Within transition-state theory on r2SCAN+rVV10, the reaction O-H* + Hf(NEtMe)4 → O-Hf(NEtMe)3* + HNEtMe (Hf(NEtMe)4 = tetrakis(ethylmethylamido)hafnium) at a full inhibitor layer of ethanol (bound by EtOH + OH* → C2H5O* + H2O; 5.9 per nm²), less one molecule per cell, on OH-terminated amorphous HfO₂ (6.7 OH nm⁻²) (lateral cell area 1.19 nm², under 10 Pa of gas) (remark: not checked against measurements; crowded by its periodic images; one patch of a glass that a learned potential made; with estimated vibrations) is found to have a log10(ν / s⁻¹) of the reaction out of the adsorbed state at 250 °C of 9.4 and a decadic logarithm of the rate coefficient in s⁻¹ for reaction out of the adsorbed state at 250 °C of -11.1.
Within HSE06-D3(BJ)//r2SCAN+rVV10, the reaction O-H* + Ru(PhEt)(Et-chd) → O-Ru(Et-chd)(PhEt·H)* (Ru(PhEt)(Et-chd) = (1-ethyl-1,4-cyclohexadiene)(ethylbenzene)ruthenium) on α-cristobalite SiO2(101) with 4.9 single silanols per nm² (1.63 nm² cell) (remark: not checked against measurements) is found to have a reaction energy before product desorption, relative to the separated reactants, with the surface annealed of -0.23 eV.